Computed values

crystal & case & theory & d(C-P) of the new bond, product [Å] & d(Br-In) of the new bond, product [Å] \\
\hline
clean (111)A surface of InP with 2×2 reconstruction & reaction CBr4(g) → CBr3* + Br* (dissociative adsorption; CBr3 goes to the P atom and Br to the In atom) at two bonded surface atoms (bare In and bare P), periodic surface cell, 1.80 nm² & r²SCAN+rVV10 & 1.90 & 2.57 \\